crystal; symmetry; system; method; remark; structural relaxation energy of the q = -2 state from the atomic positions of the q = -3 state [eV]; Huang-Rhys parameter for charge state -2, from the relaxed geometry of charge state -3; effective vibrational energy ħΩ of the charge -2 state along the -2/-3 configuration coordinate [meV]; structural relaxation energy of the q = -3 state from the atomic positions of the q = -2 state [eV]; Huang-Rhys parameter for charge state -3, from the relaxed geometry of charge state -2; effective vibrational energy ħΩ of the charge -3 state along the -2/-3 configuration coordinate [meV]
o-hafnium(IV) oxide; Pca2_1; substitutional Ta on the Hf site, net spin moment: 1 μB for charge -2, 0 μB for charge -3, metastable defect configuration for charge -3; r2SCAN; "one charge is never the lowest (negative U); such values missed their lab check"; 1.15; 44; 21; 0.95; 45; 16